Calculated properties

LDA gives SrNiMn<sub>2</sub> (space group R3m) (remark: not the ground state; doubtful: it includes the strain energy of another functional's geometry) an energy of formation of 0.67 eV per atom. r²SCAN predicts that NaC<sub>2</sub>O<sub>2</sub> (space group C2/m) has a volume of 12.3 Å³ per atom. PET-MAD-S 1.6 (machine-learned potential) gives NiAuPb<sub>2</sub> (space group P-3m1) (-1.2% biaxial strain in the (10-10) plane) an energy relative to the unstrained cell of 2.136 meV/atom and a mean in-plane stress, positive in tension of -1.300 GPa. r²SCAN predicts that AgZr<sub>2</sub>Al (space group P4/mmm) (on the lattice of MgZr2Al) has a theoretical band gap of 0.00 eV. optB88-vdW predicts that Pd<sub>2</sub>Ga<sub>3</sub> (space group P-3m1) has an energy of formation of -0.49 eV per atom. r²SCAN gives NaKPdH2 (space group I4mm) a hole mass (harmonic mean over directions) of 0.529 m_e. MACE-MPA-0 (machine-learned potential) gives Sc<sub>3</sub>Ag<sub>2</sub>Zn (space group P4/mmm) an elastic constant C44 of 49.62 GPa, a Poisson's ratio (Hill average) of 0.285, a longitudinal speed of sound in a polycrystal of 4.437 km/s, a transverse speed of sound in a polycrystal of 2.432 km/s and an elastic Debye temperature of 298.0 K. rVV10 gives GeVTe<sub>3</sub> (space group R-3) an energy of formation of -0.13 eV per atom. r²SCAN predicts that ZrWSi (space group Ima2) has a resistivity at 300 K of 46.1 μΩ cm. r²SCAN+SOC predicts that Mg<sub>2</sub>MoPt<sub>3</sub> (space group P4/mmm) has a volume of 15.3 Å³ per atom. PBEsol predicts that CuAu-ordered CuInS<sub>2</sub> (space group P-4m2) has a shear modulus (Hill average) of 26.50 GPa, a Young's modulus (Hill average) of 71.29 GPa, an energy relative to the I-42d structure of 1.72 meV/atom, a Poisson's ratio (Hill average) of 0.345, a longitudinal speed of sound in a polycrystal of 4.805 km/s and a transverse speed of sound in a polycrystal of 2.338 km/s. TPSS gives PdAuIn2 (space group P-3m1) a density of states within about 0.2 eV of the Fermi level of 0.418 states/eV per atom and a mean Fermi velocity of 9.303 10⁵ m/s. PBEsol predicts that MgCd2Se2Te (space group Imm2) has a lowest optical phonon at the zone centre (negative if imaginary) of 41.68 cm⁻¹, a mean lattice thermal conductivity at 300 K of 4.560 W/(m K) and a mean lattice thermal conductivity at 300 K with a single isotope of each element of 4.654 W/(m K). HSE06+D3(BJ) gives BiSc<sub>3</sub>Se<sub>6</sub> (space group Pm) an energy of formation of -1.55 eV per atom. HSE06 gives PdNi<sub>2</sub>Al (space group P4/mmm) a volume of 12.7 Å³ per atom. PBEsol predicts that TiSiO4 (space group P2/c) (remark: without LO-TO splitting) has a top optical phonon of 841 cm⁻¹.